{"formula": "rhombohedral Ti2FeLiO6", "sg": "R3", "xc": "vdW-DF-cx+U", "remark": "not the ground state; doubtful", "electron band mass [m_e]": 3.44}
{"formula": "tetragonal AgY2Mg", "sg": "P4/mmm", "xc": "r2SCAN", "density of states within about 0.2 eV of the Fermi energy [states/eV per atom]": 0.910, "avg. Fermi velocity vF [10⁵ m/s]": 3.063}
{"formula": "tetragonal Li3BrI2", "sg": "I4/mmm", "xc": "r2SCAN", "length of lattice vector a [Å]": 4.146, "lattice parameter c [Å]": 17.71, "density ρ [g/cm^3]": 3.868, "average nearest-neighbour interatomic distance [Å]": 2.775, "average distance d_avg from Li to the 6 nearest atoms [Å]": 2.942}
{"formula": "tetragonal GaAg2ScS4", "sg": "I-4", "xc": "MS-B86bl", "calculated min. direct gap [eV]": 2.178}